DFT results

Compound, System, Functional, Remark, QTAIM charge of the attacked Y center [e], Bader charge of the leaving oxygen [e], Bader charge on the N atom of the molecule [e], Bader charge q(H) of the transferred atom [e]
amorphous Y2O3, "reaction Y-O + NH3 → Y-NH2 + H-O of one molecule with one Y-O bond, at one 2.33 Å bond picked for a low product, with the attacked Y bonded to 7 O, and the leaving O to 4 Y at angles of 103°, 132° and 139° to the bond, with the molecule beside it, before it reacts", r2SCAN+rVV10, a learned potential made the glass; other bonds change too, 2.19, -1.43, -1.43, 0.43